Computed values

formula	space group	case	theory	remark	result
Pd₅Fe₂ (001)	C2/c	10.5 Å thick film	HISS	-	DOS near E_F (about ±0.2 eV) 0.246 states/eV per atom; spin polarisation near the Fermi level -22.62 %
Zn₂AuLa (001)	Cmcm	13.5 Å thick film	BEEF-vdW	-	DOS near E_F (about ±0.2 eV) 0.745 states/eV per atom
Ga₃PdCa₃Ge₂ (101̄0)	P6̄2m	17.9 Å thick film	GGA-PBEsol	-	DOS near E_F (about ±0.2 eV) 0.472 states/eV per atom
GaCuPdBa (112̄0)	R3m	4.4 Å thick film	WC	-	DOS near E_F (about ±0.2 eV) 0.304 states/eV per atom
ordered GaP₀.₅Sb₀.₅	-	(010)-oriented slab, approximately 7 Å in thickness, {11-20}-oriented in the parent hexagonal frame, aluminum in place of the outermost gallium	MGGAC	doubtful	DOS near E_F (about ±0.2 eV) 0.431 states/eV per atom
Zn₂Ca₃Si₄	C2/m	-	HSE	-	DOS near E_F (about ±0.2 eV) 0.207 states/eV per atom
AgRhMg₆ (100)	I4/mmm	11.4 Å thick film	GGA-PBEsol	-	DOS near E_F (about ±0.2 eV) 0.436 states/eV per atom
2H-TaS₂	-	isolated sheet, 3-layer stack	r2SCAN+D3(BJ)	doubtful: the average over energy may be far from the value at the Fermi level itself, and can even change the other way	DOS near E_F (about ±0.2 eV) 0.758 states/eV per atom
MgV4GaC2	P-6m2	(11-20) surface, 4.4 Å film	HSE	-	DOS near E_F (about ±0.2 eV) 0.477 states/eV per atom
PtRh₄Mg₅	P4/mmm	-	HSE	-	DOS near E_F (about ±0.2 eV) 0.320 states/eV per atom
La2AgCu	P4/mmm	(110) surface, 10.5 Å film	HSE	doubtful	DOS near E_F (about ±0.2 eV) 0.839 states/eV per atom
CoMnB₂ (010)	Pmc2₁	7.9 Å thick film	HSE	doubtful: the cells may be in different spin or electronic states, so their differences needn't come from the stated change	DOS near E_F (about ±0.2 eV) 0.117 states/eV per atom; spin polarisation near the Fermi level 58.65 %
Sc2TeSe	P-6m2	(11-20) surface, 5.8 Å film	HSE	-	DOS near E_F (about ±0.2 eV) 0.396 states/eV per atom
ordered YGa₀.₂Al₀.₈	P4/mmm	-	r2SCAN+SOC	-	DOS near E_F (about ±0.2 eV) 0.343 states/eV per atom
L12 Ni3Ge	Pm-3m	(311) surface, 4.3 Å film	GGA-PBEsol	-	DOS near E_F (about ±0.2 eV) 1.104 states/eV per atom
PdFeYSi₂ (100)	I4̄m2	11.8 Å thick film	HSE	-	DOS near E_F (about ±0.2 eV) 0.320 states/eV per atom; spin polarisation near the Fermi level 24.33 %; maximum local spin moment 2.926 μB